At the DD-RSH-CAM level, LBO (LiB3O5) shows a calculated bandgap difference (lowest direct − fundamental, DD-RSH-CAM) of 0.00 eV. At the r2SCAN+rVV10, by a search for non-collinear orders level, Fe3Bi2O7 (P2_1) shows a net moment μ_net with unconstrained spin directions of 0.00 μB per formula unit. According to r2SCAN+rVV10, Ga (R-3m) (no spin) has a ΔH_f of 0.1 eV per atom. At the r2SCAN+rVV10 level, ErYO6Se (I4_1cd) shows a cell volume per atom of 12 A^3/atom. At the r2SCAN+rVV10 level, ZrY2GeTe6 (Pmn2_1) shows a net magnetization of 0.0 Bohr magnetons per atom. According to r2SCAN+rVV10, CuInO5As (P-1) has a calculated band gap of 1.2 eV. At the r2SCAN+rVV10 level, In2TeS5 (P3m1) shows a ΔH_f of -0.4 eV per atom. At the r2SCAN meta-GGA level, AuInHfO5 (R3m) shows a ΔH_f of -1.7 eV per atom. According to r2SCAN+rVV10, GeSb2O7 (P2_12_12) has a theoretical density of 6.59 g/cm³, an energy relative to competing phases of 27 meV/atom and a cohesive energy of 4.55 eV per atom. At the r2SCAN+rVV10 level, Cr3N2 (I4/mmm) shows a ΔH_f of -0.7 eV per atom. At the r2SCAN+U level, Sc2MnNiO6 (P2_1/c) shows a cell volume per atom of 10 A^3/atom. According to SCAN, Be5B12 (R3m) has a theoretical density of 2.28 g/cm³ and a total density of states (TDOS) at E_F of 0.04 per eV per atom.